Compound, Symmetry, System, Method, Theoretical minimum direct band gap [eV], experiment
rhombohedral B₂AsSb, R3m, "+2.4% equibiaxial strain in (0001), other strain components zero", HSE06, 1.678, -
monoclinic HgSc₂Se₂Te₂, C2, (001) in-plane biaxial strain of -1.5%, HSE06, 1.996, -
monoclinic SnPtS₃Se, Cm, -, DSH, 1.949, -
AlSb3S2Se4, Cm, -, DD-r²SCANH+SOC, 2.307, -
monoclinic Cs₂Cd₂BrCl₅, Cm, -, evGW0@r²SCAN, 5.687, -
YSc3O8, Cm, +0.8% biaxial strain in the (010) plane, WC, 3.416, -
wurtzite cadmium oxide, -, -, HISS, 1.883, CdO (Fm-3m): smallest direct gap 2.2 eV
trigonal Sn₂As₂Te₅, P3̄m1, (0001) in-plane biaxial strain of -1%, HSE06, 0.321, -